Calculated properties

compound & case & method & remark & nearest-neighbor Se-Ga distance (charge state 0) [angstrom] & off-center distance of the Se dopant, charge state 0 [angstrom] \\
\hline
beta-gallia & Se_O, 4i site, CN = 3 (Ga), mean d = 1.91 Å & HSE06 & this charge state isn't settled & 2.28 & 0.51 \\